DFT results

We ran DFT-PBEsol on the (110) face of W$_{2}$Mo$_{3}$ [C2/m] (12.6 Å film) and found that its mean density of states in a window of roughly ±0.2 eV centred on E$_{F}$ is 0.797 states/eV per atom.

We ran DFT-r2SCAN on an isolated sheet of MoSTe (remark: doubtful) and found that its EA is 3.5 eV.

We ran rVV10 on the (100) face of WMo [Cmmm] (7.9 Å film) (remark: doubtful: it includes the strain energy of another functional's geometry) and found that its surface energy γ is 3.9 J/m².

When the (11$\bar{2}$0) face of Cd$_{2}$SSe [R$\bar{3}$m] (5.9 Å film) is calculated with DFT-PBEsol, the surface energy γ is 0.7 J/m².